Simulation summary

- extra Y atom in OSG (SiCOH) with a methyl group on every Si, charge state +1, averaged over the lowest-energy site in each cell: DFT-r2SCAN (remark: the glass is a bond-switching model) atoms-in-molecules (AIM) charge on Y 2.30 e, net magnetic moment (spin) 0.0 Bohr magnetons